First-principles data

| compound | symmetry | system | theory | result |
|---|---|---|---|---|
| TiSiC2 | P3m1 | (11-20) surface, 4.8 Å film | DFT-PBE | nearest-neighbor distance averaged over all atoms 1.892 Å; separation of the film's two opposite outermost atomic planes 3.379 Å; minimum interatomic distance 1.800 Å |
| BaBiO2Br | #107 | (100) slab, film thickness 8.1 Å | DFT-PBEsol | nearest-neighbor distance averaged over all atoms 2.445 Å; separation of the film's two opposite outermost atomic planes 6.860 Å; minimum interatomic distance 2.048 Å |
| dhcp Co | P63/mmc | (0001) surface, 6.0 Å film | DFT-PBEsol | nearest-neighbor distance averaged over all atoms 2.434 Å; separation of the film's two opposite outermost atomic planes 3.951 Å; minimum interatomic distance 2.434 Å |
| PdNiGe2 | Pmn21 | (100) surface, 3.6 Å film | DFT-PBE | nearest-neighbor distance averaged over all atoms 2.478 Å; separation of the film's two opposite outermost atomic planes 2.723 Å; minimum interatomic distance 2.478 Å |
| cubic aluminium phosphide | - | (110) slab, film thickness 7.8 Å | DFT-PBE | nearest-neighbor distance averaged over all atoms 2.349 Å; separation of the film's two opposite outermost atomic planes 6.235 Å; minimum interatomic distance 2.339 Å |
| MgZnO2 | I41/amd | (001) surface, 6.5 Å film | DFT-PBE | nearest-neighbor distance averaged over all atoms 2.123 Å; separation of the film's two opposite outermost atomic planes 4.430 Å; minimum interatomic distance 2.087 Å |
| InBi (indium monobismuthide) | - | film with its surfaces parallel to the (100) planes, approximately 12 Å thick, with Sb on the outermost Bi sites | DFT-PBEsol | nearest-neighbor distance averaged over all atoms 3.038 Å; vertical height h between the lowest and highest atoms 9.621 Å; shortest interatomic distance between a substituted site and the remainder of the film 2.966 Å |
| LaGa2 | - | film with its surfaces parallel to the (10-11) planes, approximately 9 Å thick, with Pd on the outermost Ga sites | DFT-PBE | nearest-neighbor distance averaged over all atoms 2.709 Å; vertical height h between the lowest and highest atoms 6.092 Å; shortest interatomic distance between a substituted site and the remainder of the film 2.497 Å |